## reidite (ZrSiO4) in I41/a
DFT-PBE results
magnetic moment per atom: 0.00 μB/atom

## Ni2HfS4 in C2/m
r2SCAN+rVV10 results
magnetic moment per atom: 0.00 μB/atom

## ordered CsCd0.5Zn1.5Bi2 in Ibam
r2SCAN+rVV10 results
magnetic moment per atom: 0.00 μB/atom

## Li2CoI4 in I-42m
r2SCAN+U+rVV10 results
magnetic moment per atom: 0.00 μB/atom

## K2Mn3Cd5P6 in R3m
r2SCAN+rVV10 results
remark: the magnetic order is undecided
magnetic moment per atom: 0.31 μB/atom

## Ca2IrAu in Fm-3m
DFT-r2SCAN results
magnetic moment per atom: 0.00 μB/atom

## BaMgAg in Pnma
DFT-PBE results
magnetic moment per atom: 0.00 μB/atom

## TaV6Sn2Ge4 in P6/mmm
DFT-r2SCAN results
magnetic moment per atom: 0.00 μB/atom

## LaHg3 in P63/mmc
DFT-r2SCAN results
magnetic moment per atom: 0.00 μB/atom

## LiZrSe2 in P-3m1
DFT-r2SCAN results
magnetic moment per atom: 0.00 μB/atom

## Hf6Hg2Se in P-62m
DFT-r2SCAN results
magnetic moment per atom: 0.00 μB/atom

## U2CrMn3 in Ama2
DFT-PBE results
magnetic moment per atom: 0.07 μB/atom

## CrTaV2O6 in R3
DFT-HSE06 results
magnetic moment per atom: 0.00 μB/atom

## Ca2CdAs2 in Cmc21
r2SCAN+rVV10 results
magnetic moment per atom: 0.00 μB/atom

## MnFe2O4 in Imma
DFT-HSE06 results
magnetic moment per atom: 0.71 μB/atom
experiment: MnFe2O4 (spinel, Fd-3m): saturation moment per atom 0.693 μB

## SrAuGa2Si in I4mm
DFT-PBE results
magnetic moment per atom: 0.00 μB/atom

## SrMgTiO4 in P4mm
DFT-r2SCAN results
magnetic moment per atom: 0.00 μB/atom

## WMoS3 in R3m
r2SCAN+rVV10 results
magnetic moment per atom: 0.00 μB/atom

## SBr3Cl in I-43m
r2SCAN+rVV10 results
magnetic moment per atom: 0.00 μB/atom

## Rb2MnTaS4 in P4222
r2SCAN+rVV10 results
remark: the magnetic order is undecided
magnetic moment per atom: 0.50 μB/atom

## EuSeO3 in Pmn21
DFT-r2SCAN results
remark: the magnetic order is undecided
magnetic moment per atom: 1.40 μB/atom

## CsAg(NO3)2 in C2/m
r2SCAN+rVV10 results
magnetic moment per atom: 0.00 μB/atom

## Li5HS2 in P63/mmc
DFT-PBE results
magnetic moment per atom: 0.00 μB/atom

## MgNi2H6 in P6/mmm
DFT-r2SCAN results
magnetic moment per atom: 0.00 μB/atom